Task: estimate the SevenNet-0 (machine-learned potential) result for orthorhombic RhTa (Pmma).
Answer: shear modulus (Hill average) 19.49 GPa, Young's modulus (Hill average) 56.68 GPa, Poisson's ratio (Hill average) 0.454, longitudinal speed of sound in a polycrystal 3.977 km/s, transverse speed of sound in a polycrystal 1.153 km/s and elastic Debye temperature 155.1 K

Q: What does DFT-HSE06 give for the (101) tetragonal Tl2SeCl2Br4 surface (I4/m) (5.8 Å film)?
A: The electron affinity is 4.40 eV.

Q: What does r2SCAN+SOC give for the (101) tetragonal Ga5YLa4 surface (P4/mmm) (14.4 Å film)?
A: The density of states within about 0.2 eV of the Fermi level is 0.653 states/eV per atom.

Task: estimate the r2SCAN+rVV10 result for Cu substituting for Ag in AgAsO3 (R-3) (1 in 8).
Answer: substitution energy 0.20 eV

Task: estimate the DFT-r2SCAN result for orthorhombic SnZn5Sc6 (Cmmm).
Answer: lattice constant a 4.764 Å, lattice constant b 14.33 Å, lattice constant c 6.731 Å, density 5.172 g/cm³, mean distance to the nearest neighbour 2.849 Å and shortest distance between two atoms 2.824 Å

Task: estimate the DFT-r2SCAN result for monoclinic Ni2CuPtFe (Pm) (remark: doubtful: it includes the strain energy of another functional's geometry).
Answer: energy of formation 0.02 eV/atom

Q: What does DFT-PBEsol give for a Pb atom occupying a Cu lattice site in stannite SnHgCu2Te4 (10% Pb)?
A: The calculated gap between filled and empty levels is 0.000 eV.

Q: What does r2SCAN+SOC give for a Si atom occupying an As lattice site in tetragonal Pt5YAs (P4/mmm) (1 in 4)?
A: The density of states within about 0.4 eV of the Fermi level is 0.222 states/eV per atom.